DFT results

1. CaY2Te2Se2 (P2/m, #10): GGA-PBEsol mean distance from Y to its 6 nearest neighbours 2.949 Å